DFT results

compound & symmetry & case & functional & remark & net spin magnetisation per cell [μ_B] & largest single-site spin moment (m$_{max}$) [μ_B] \\
\hline
MgAl2O4 spinel & Fd-3m & Bi substituting for Mg, 1 in 8 & r2SCAN & - & 1 & 0.138 \\
SrMnF5 & C2/c & O substituting for F (site 1 of 3), 1 in 20 & WC & not the ground state & 15 & 3.629 \\